Simulation summary

F on O's site next to La on Hf's site in HfO2 in Pca21 was studied in HSE06 hybrid DFT (remark: shallow levels aren't counted), where its lowest stable net charge equals -2 e.
Within HSE06 hybrid DFT, the complex formed by the silicon vacancy and the hydrogen interstitial in low quartz (SiO2) (remark: v_Si–H_i(-3) may not be converged; shallow levels aren't counted) is found to have a lowest stable net charge of -3 e.